Computed values

| crystal | space group | case | theory | remark | result |
|---|---|---|---|---|---|
| monoclinic hafnium(IV) oxide | - | Ag-on-Hf substitution (Ag(Hf)) | HSE06 | less sure for a partly filled d or f shell; the host's gap may be too narrow | charge-state transition level (+/−) referenced to the VBM 1.29 eV; charge-state transition level (+/−) under the CBM 4.43 eV |
| amorphous 1:2:1 indium-gallium-zinc oxide | - | In atom (neighbours O at 2.07, 2.14, 2.14, 2.17, 2.23 and 2.57 Å; nearest metal Ga at 2.94 Å; 5.16 Å from the defect) at an O vacancy holding one H (charge 0; as H on metal; the missing O was bonded to 1 In, 1 Ga and 1 Zn; nearest metals Ga at 1.8 Å, Zn at 2.2 Å, In at 2.5 Å, Zn at 3.2 Å and Ga at 3.2 Å) | LAK on r²SCAN geometries | not checked against measurements; a learned potential made the glass; the isotropic part lacks core polarization; this form is never the stable one in HSE06 | isotropic hyperfine parameter a for In-115 69.3 MHz; ¹¹⁵In HFCC (smallest-magnitude principal component) 67.4 MHz; intermediate-magnitude principal value of the ¹¹⁵In hyperfine tensor 67.5 MHz; largest-magnitude principal value of the ¹¹⁵In hyperfine tensor 72.8 MHz |
| amorphous Si2N2O with 1.7 NH2, 3.4 OH and 3.4 NH per nm² | - | etch step (*NH)(*O)SiF2 + HF(g) + H2O(g) → (*NH)SiF3 + *OH + H2O(g) (HF breaking the Si-O back bond, with H2O as the proton's relay; once the site has reacted with 1 HF), at the Si that starts bonded to F at 1.58, F at 1.60, O at 1.62 and N at 1.68 Å, whose 1.62 Å bond breaks, 1.18 nm² cell | HSE06-D3(BJ)//r²SCAN+rVV10 | not checked against measurements; a better way to the gas may need less; its edge-sharing tetrahedra may be unusually reactive; one patch of a glass that a learned potential made; one site of one small amorphous model; the surface is metastable, as it has a lower form | desorption energy of the gas-phase product 0.45 eV |
| clean InAs (110) | - | reaction Bi (adatom) + As (top layer) → Bi (top layer) + As (adatom) (an adatom's exchange into the top layer), 1.57 nm² cell | HSE06-D3(BJ)//r²SCAN+rVV10 | not checked against measurements | energy of reaction 0.67 eV |
| ordered In₀.₂₅Al₀.₇₅As | No. 215 | Mg interstitial defect (Mgᵢ), an ordered alloy | DD-RSH-CAM | - | shortest Mg–As bond length, q = +2 2.56 Å |
| bare Co(0001) | - | ordered monolayer of the carboxylic acid C11H5F17O2 (R-COOH → RCOO* + ½ H2, R = 1H,1H,2H,2H-perfluorodecyl), 3.17 molecules per nm², 1 per cell | r²SCAN+rVV10 on rev-vdW-DF2 geometries | not checked against measurements | energy of reaction per attached molecule starting from the unfunctionalised substrate and the gas (negative if downhill) -1.86 eV; φ (uncoated substrate) 5.11 eV |
| gaseous ZrCpCl2 | - | name: dichloro(cyclopentadienyl)zirconium | binary-encounter-Bethe (BEB) theory on G0W0 levels//ωB97X-D3(BJ) | not checked against measurements | σ_max (total electron-impact ionization) 23.4 Å²; electron energy at the peak of the ionisation cross section 69 eV |
| zinc-blende ZnS | F-43m | Te on S's site | DD-RSH-CAM | - | shortest Te–Zn bond length, q = +1 2.58 Å; displacement of Te from the lattice site in charge state +1 0.05 Å |
| wet-etch step in which H₃PO₄(aq) cleaves the Ga-O bond of Ga(OH)₂(H₂O)-OIn(OH)₂(H₂O) (a cluster standing in for IGZO, ITO or another oxide of In, Ga, Zn or Sn) | - | 3 further explicit waters, etchant at 1 mol/L, a path on which the metal first binds the new group | LC-ωPBE-D3(BJ)/SMD//B3LYP-D4 | this method missed its lab check; the change with temperature is unreliable; the metal has fewer neighbors than in many solids, so may react far more easily than its film; the metal may hold too few waters; ωB97M-V's barriers on metals are below measured ones; forms with a further bridge, which can be much lower, were left out | lg(k/s⁻¹) per bond from Eyring theory at 80 °C and c(etchant) = 1 mol/L 6.1; lg(k/s⁻¹) per bond from Eyring theory at 160 °C and c(etchant) = 1 mol/L 7.5 |
| luzonite-type Ga₀.₇₅Al₀.₂₅As | - | Se-on-As substitution (Se(As)), an ordered alloy, with the pure elements as reservoirs | HSE06 | not checked against measurements | defect formation energy at mid-gap -0.19 eV; q minimizing the formation energy E_f(q) at EF = Eg/2 above the VBM 1 e; E_f(q = +1, EF = E_VBM) -1.02 eV |
| gaseous ZnEt(NCO) | - | name: ethyl(isocyanato)zinc | binary-encounter-Bethe (BEB) theory on G0W0 levels//ωB97X-D3(BJ) | not checked against measurements | total electron impact ionisation cross-section at 100 eV 13.3 Å²; total electron impact ionisation cross-section at 200 eV 11.3 Å²; total electron impact ionisation cross-section at 500 eV 7.19 Å²; total electron impact ionisation cross-section at 1000 eV 4.55 Å² |
| gas-phase dissociation Zr(NMe2)3(O2CH) → Zr(NMe2)3 + O2CH | - | - | r²SCAN-D4//ωB97X-D3(BJ) | not checked against measurements | BDE(0 K) 5.34 eV |
| amorphous In₂O₃ | - | H atom (of a hydroxyl; nearest O at 0.973 and 2.18 Å; its O has In at 2.19 Å (which has 6 O), In at 2.27 Å (6 O), In at 2.29 Å (5 O)) at interstitial H (charge -1; as a hydroxyl; nearest metals In at 2.6 Å, In at 2.7 Å, In at 2.7 Å, In at 2.9 Å and In at 3.5 Å) | r2SCAN | such values missed their lab check, which had only other elements; a learned potential made the glass; it may ionize in a larger cell; metals trap two of the electrons, and in HSE06 such forms are almost never as stable as charge +1; includes a lasting rearrangement of the glass | ²H quadrupole coupling constant C_Q 0.275 MHz; quadrupolar asymmetry parameter ηQ 0.00 |
| O interstitial near the amorphous HfO₂/amorphous SiO₂ interface | - | 6.0 Å into the amorphous HfO2 from interface 1, bonded to 2 O at charge +2, bonded to 3 Hf at charge -2 | r2SCAN | one site in one model; includes a wider rearrangement of the stack; the defect moves or rebonds away from this site; not converged with the cell's size; its depth differs with its charge; the same calculation in HSE06 missed its lab check | defect effective U parameter centered on charge state 0 0.10 eV; defect effective U parameter centered on charge state -1 -0.25 eV |
| wurtzite aluminium nitride | - | Zr-S pair (Zr(Al)–S(N)), charge -1, spin 1/2, about C1 symmetry, nucleus: Al with 3 N at 1.85 to 1.87 Å and 1 S at 2.18 Å, 3.77 Å from the atom with the most spin | DD-PBE0 on HSE06 geometries | the ground state is unsure; the isotropic part lacks core polarization | ²⁷Al isotropic hyperfine coupling constant 20.8 MHz; b(²⁷Al) = (A∥ − A_iso)/2 1.97 MHz |
| SiI2 adsorbed on Si-terminated NbSi2(10-12) precovered with 15.6 Si per nm² | - | 1.53 nm² cell | optB88-vdW//rev-vdW-DF2 | the same calculation in rev-vdW-DF2 missed its lab check on clean surfaces; the surface itself rearranges; the layer rearranges into a lower form than its reference; an adsorbed state may be short-lived; the layer has a lower arrangement that the search missed; the layer is metastable | adsorption energy, with more negative values meaning stronger binding -2.93 eV |